We ran PET-MAD-S 1.6 (machine-learned potential) on hexagonal TaSiC2 (P6_3mc, No. 186) and found that its bulk modulus is 209 GPa.